Computed values

At the GGA-PBEsol level, the tantalum nitride Ta$_{3}$N$_{5}$ (Cmcm, orthorhombic) shows a calculated lowest direct band-gap energy E$_{dir}$ of 1.385 eV.
At the GGA-PBE level, the scandium tantalum oxide ScTaO$_{4}$ (Cmmm, orthorhombic) (remark: doubtful) shows an electron effective mass m* of 0.87 m0.